Compound	Symmetry	Functional	Result
Ba3BiO	Pm-3m	PET-OMAD-S (machine-learned potential)	Hill shear modulus 23.38 GPa; polycrystalline Young's modulus (Hill) 58.30 GPa; second-order elastic constant C$_{11}$ 70.17 GPa; second-order elastic constant C$_{12}$ 22.50 GPa; second-order elastic constant C$_{44}$ 23.08 GPa; isotropic Poisson ratio (VRH) 0.247
La$_2$AsTe	R3m, no. 160	SevenNet-0 (machine-learned potential)	Hill shear modulus 21.07 GPa; polycrystalline Young's modulus (Hill) 55.48 GPa; second-order elastic constant C$_{11}$ 70.98 GPa; second-order elastic constant C$_{12}$ 36.13 GPa; second-order elastic constant C$_{13}$ 38.96 GPa; second-order elastic constant C$_{33}$ 85.16 GPa
BaZn3Ga	I4mm	PET-OMAD-S (machine-learned potential)	Hill shear modulus 21.63 GPa; polycrystalline Young's modulus (Hill) 56.54 GPa; second-order elastic constant C$_{11}$ 89.24 GPa; second-order elastic constant C$_{12}$ 16.93 GPa; second-order elastic constant C$_{13}$ 41.64 GPa; second-order elastic constant C$_{33}$ 60.59 GPa
Mo2Sn3Si	Fmm2	PET-OMat-S (machine-learned potential)	Hill shear modulus 72.68 GPa; polycrystalline Young's modulus (Hill) 183.1 GPa; isotropic Poisson ratio (VRH) 0.259; longitudinal wave velocity of the polycrystalline aggregate 5.253 km s⁻¹; isotropic aggregate V$_S$ 2.995 km s⁻¹; θ$_D$ from elastic constants 367.1 K
Ir2PdIn2Ga	I4mm	PET-OMAD-S (machine-learned potential)	Hill shear modulus 49.79 GPa; polycrystalline Young's modulus (Hill) 136.1 GPa; highest zone-center phonon frequency of the computed cell 210.5 1/cm; enthalpy of mixing ΔH$_{mix}$ from the P4/mmm end members Ir$_2$PdGa$_3$ and Ir$_2$PdIn$_3$ 26.73 meV/atom; isotropic Poisson ratio (VRH) 0.366; longitudinal wave velocity of the polycrystalline aggregate 4.139 km s⁻¹
In3P2As	P-3m1	GFN1-xTB (tight binding)	Hill shear modulus 43.97 GPa; polycrystalline Young's modulus (Hill) 114.5 GPa; second-order elastic constant C$_{11}$ 156.9 GPa; second-order elastic constant C$_{12}$ 48.68 GPa; second-order elastic constant C$_{13}$ 84.34 GPa; second-order elastic constant C$_{33}$ 121.5 GPa
Li2TlSbO4	I-42m	MACE-MPA-0 (machine-learned potential)	Hill shear modulus 14.03 GPa; polycrystalline Young's modulus (Hill) 38.72 GPa; second-order elastic constant C$_{11}$ 91.14 GPa; second-order elastic constant C$_{12}$ 50.99 GPa; second-order elastic constant C$_{13}$ 39.59 GPa; second-order elastic constant C$_{33}$ 59.79 GPa
LuAuO$_2$	R$\bar{3}$m, no. 166	PBEsol	Hill shear modulus 31.44 GPa; polycrystalline Young's modulus (Hill) 87.42 GPa; second-order elastic constant C$_{11}$ 182.9 GPa; second-order elastic constant C$_{12}$ 68.36 GPa; second-order elastic constant C$_{13}$ 110.0 GPa
KLiSO$_4$ (lithium potassium sulfate)	F$\bar{4}$3m, no. 216	PBEsol	Hill shear modulus 6.63 GPa; polycrystalline Young's modulus (Hill) 18.91 GPa; second-order elastic constant C$_{11}$ 43.92 GPa; second-order elastic constant C$_{12}$ 41.77 GPa; second-order elastic constant C$_{44}$ 17.30 GPa
Sr$_2$SbBr	I4$_1$/amd, no. 141	PET-OMAD-S (machine-learned potential)	Hill shear modulus 19.28 GPa; polycrystalline Young's modulus (Hill) 46.94 GPa; second-order elastic constant C$_{11}$ 80.33 GPa; second-order elastic constant C$_{12}$ 9.50 GPa; second-order elastic constant C$_{13}$ 7.39 GPa; second-order elastic constant C$_{33}$ 47.44 GPa
BaSeSO6	R3	SevenNet-0+D3(BJ) (machine-learned potential)	Hill shear modulus 4.12 GPa; polycrystalline Young's modulus (Hill) 10.93 GPa; second-order elastic constant C$_{11}$ 21.26 GPa; second-order elastic constant C$_{12}$ 13.75 GPa; second-order elastic constant C$_{13}$ 2.43 GPa; second-order elastic constant C$_{33}$ 18.23 GPa
Cd$_4$MgTe$_5$	I$\bar{4}$m2, no. 119	PET-OMAD-S (machine-learned potential)	Hill shear modulus 12.38 GPa; polycrystalline Young's modulus (Hill) 33.59 GPa; second-order elastic constant C$_{11}$ 59.60 GPa; second-order elastic constant C$_{12}$ 23.70 GPa; second-order elastic constant C$_{13}$ 34.17 GPa; second-order elastic constant C$_{33}$ 48.70 GPa
CaSF	C2/m, no. 12	SOGGA	Hill shear modulus 14.89 GPa; polycrystalline Young's modulus (Hill) 41.52 GPa; isotropic Poisson ratio (VRH) 0.395
ZrFeCo$_4$	F$\bar{4}$3m, no. 216	EAM (force field)	Hill shear modulus 71.96 GPa; polycrystalline Young's modulus (Hill) 192.2 GPa; second-order elastic constant C$_{11}$ 264.1 GPa; second-order elastic constant C$_{12}$ 159.4 GPa; second-order elastic constant C$_{44}$ 89.01 GPa; highest zone-center phonon frequency of the computed cell 448.0 1/cm
CaLaNi	Cmcm, no. 63	SevenNet-l3i5 (machine-learned potential)	Hill shear modulus 9.49 GPa; polycrystalline Young's modulus (Hill) 26.07 GPa; isotropic Poisson ratio (VRH) 0.374; longitudinal wave velocity of the polycrystalline aggregate 3.228 km s⁻¹; isotropic aggregate V$_S$ 1.448 km s⁻¹; θ$_D$ from elastic constants 158.1 K
Li$_2$MgZnN$_2$	R3m, no. 160	PET-OMat-S (machine-learned potential)	Hill shear modulus 79.48 GPa; polycrystalline Young's modulus (Hill) 190.6 GPa; second-order elastic constant C$_{11}$ 206.8 GPa; second-order elastic constant C$_{12}$ 47.15 GPa; second-order elastic constant C$_{13}$ 62.92 GPa; second-order elastic constant C$_{33}$ 190.5 GPa